According to PBEsol, neutral Mn on the Ge site in a sheet of Mn2GeI6 (36-atom simulation cell) (remark: not the ground state) has a total spin magnetic moment of the cell of 45 μB and a maximum site-projected spin moment of 4.512 μB. At the r2SCAN level, Zn incorporated on the Ta sublattice in wolframite-type GaTaO4 (site fraction 1/4) shows a total spin magnetic moment of the cell of 3 μB and a maximum site-projected spin moment of 0.757 μB. According to r²SCAN+D4, Bi incorporated on the Zn sublattice (site 4 of 4) in Mg4Zn4S7Se (space group P3m1) (site fraction 1/12) has a total spin magnetic moment of the cell of 1 μB and a maximum site-projected spin moment of 0.320 μB. At the PBEsol level, N incorporated on the O sublattice (site 1 of 3) in Ba3WO6 (space group P2_1/c) (with 8.33% nitrogen) shows a total spin magnetic moment of the cell of 1 μB and a maximum site-projected spin moment of 0.569 μB. At the r²SCAN+D3(BJ) level, a neutral vacant K site (site 1 of 2) in K2NaSbCl6 (space group R3) (30-atom simulation cell) shows a total spin magnetic moment of the cell of 1 μB and a maximum site-projected spin moment of 0.211 μB. According to PBEsol, Au incorporated on the Fe sublattice in MnFe2Al (space group I4/mmm) (site fraction 1/16) (remark: doubtful: the moment doesn't fit the electron count, so bands are partly filled on this k-mesh) has a total spin magnetic moment of the cell of 2.07 μB and a maximum site-projected spin moment of 2.418 μB. According to HISS, Cd incorporated on the Ni sublattice in InNiO3 (space group R3c) (site fraction 1/8) (remark: doubtful) has a total spin magnetic moment of the cell of 6 μB. At the r2SCAN level, Al incorporated on the Te sublattice in TeO3 (space group R-3c) (site fraction 1/8) shows a total spin magnetic moment of the cell of 3 μB and a maximum site-projected spin moment of 0.418 μB.